{"compound": "RhSn2", "space_group": "I4/mcm", "system": "+1% biaxial strain in the (110) plane", "method": "MS-B86bl", "mean density of states in a window of roughly ±0.2 eV centred on EF [states/eV per atom]": 0.402, "strain energy [meV atom⁻¹]": 2.650, "half-trace of the in-plane stress tensor (compression negative) [GPa]": 2.144}